Within PET-OMat-S (machine-learned potential), ordered Ru3Ge0.5Si0.5 in #123 is found to have a Hill-averaged shear modulus G_H of 38.48 GPa, an isotropic Young's modulus in the Voigt–Reuss–Hill (VRH) scheme of 109.6 GPa, an elastic constant C11 of 307.8 GPa, an elastic constant C12 of 193.7 GPa, an elastic constant C13 of 216.7 GPa and an elastic constant C33 of 291.2 GPa.